First-principles data

Calculations on the aqueous cleavage of the Si-O bond of Si(OH)3-OH by water (4 further explicit waters, in pure water, associative path) with ωB97M-V/SMD//B3LYP-D4 (remark: this method missed its lab check) yield a gas-phase electronic part of the Gibbs energy barrier at 25 °C of -4.3 kJ/mol, a continuum solvation part of the Gibbs energy barrier at 25 °C of 19.0 kJ/mol, a zero-point part of the Gibbs energy barrier at 25 °C of 17.6 kJ/mol, a thermal enthalpy part of the Gibbs energy barrier at 25 °C of -7.3 kJ/mol and an entropic (-TΔS) part of the Gibbs energy barrier at 25 °C of 63.0 kJ/mol.

With ωB97M-V/SMD//B3LYP-D4, we obtain for the Si-H bond of Si(OH)3-H cleaved by HF with H3O⁺ in water (with 3 extra water molecules treated explicitly, 1 mol L⁻¹ preassembled etchant, via an associative pathway) (remark: this method missed its lab check) a gas-phase electronic part of the Gibbs energy barrier at 25 °C of -27.8 kJ/mol, a continuum solvation part of the Gibbs energy barrier at 25 °C of 33.2 kJ/mol, a zero-point part of the Gibbs energy barrier at 25 °C of 13.8 kJ/mol, a thermal enthalpy part of the Gibbs energy barrier at 25 °C of -2.1 kJ/mol and an entropic (-TΔS) part of the Gibbs energy barrier at 25 °C of 55.7 kJ/mol.

Calculations on Si–Si bond cleavage in the silicon cluster model SiF3-SiF3 by HF2⁻ in aqueous solution (with 3 extra explicit water molecules and 1 M etchant, via an associative route) with ωB97M-V/SMD//B3LYP-D4 (remark: this method missed its lab check) yield a gas-phase electronic part of the Gibbs energy barrier at 25 °C of -10.5 kJ/mol, a continuum solvation part of the Gibbs energy barrier at 25 °C of 52.0 kJ/mol, a zero-point part of the Gibbs energy barrier at 25 °C of -3.1 kJ/mol, a thermal enthalpy part of the Gibbs energy barrier at 25 °C of 0.1 kJ/mol and an entropic (-TΔS) part of the Gibbs energy barrier at 25 °C of -3.6 kJ/mol.

With ωB97M-V/SMD//B3LYP-D4, we obtain for the SnF3-NHSn(OH)3 + H2O reaction (aq, Sn–N cleavage, cluster model of oxidized Sn nitride surface) (3 extra explicit H2O, pure water, hydrolysis reaction) (remark: this method missed its lab check; the metal has fewer neighbors than in many solids, so may react far more easily than its film; the metal may hold too few waters; ωB97M-V's barriers on metals are below measured ones; forms with a further bridge, which can be much lower, were left out) a gas-phase electronic part of the Gibbs energy barrier at 25 °C of 55.9 kJ/mol, a continuum solvation part of the Gibbs energy barrier at 25 °C of 26.6 kJ/mol, a zero-point part of the Gibbs energy barrier at 25 °C of 2.4 kJ/mol, a thermal enthalpy part of the Gibbs energy barrier at 25 °C of 0.3 kJ/mol and an entropic (-TΔS) part of the Gibbs energy barrier at 25 °C of -1.2 kJ/mol.

With ωB97M-V/SMD//B3LYP-D4, we obtain for the aqueous cleavage of the Sc-O bond of Sc(OH)2(H2O)-OSi(OH)3 (a cluster model of a silicate of Sc) by HF (3 further explicit waters, etchant at 1 mol/L, a path on which the metal first binds the new group) (remark: this method missed its lab check; the metal has fewer neighbors than in many solids, so may react far more easily than its film; the metal may hold too few waters; ωB97M-V's barriers on metals are below measured ones; forms with a further bridge, which can be much lower, were left out) a gas-phase electronic part of the Gibbs energy barrier at 25 °C of 41.8 kJ/mol, a continuum solvation part of the Gibbs energy barrier at 25 °C of 12.2 kJ/mol, a zero-point part of the Gibbs energy barrier at 25 °C of -3.6 kJ/mol, a thermal enthalpy part of the Gibbs energy barrier at 25 °C of -3.4 kJ/mol and an entropic (-TΔS) part of the Gibbs energy barrier at 25 °C of 7.5 kJ/mol.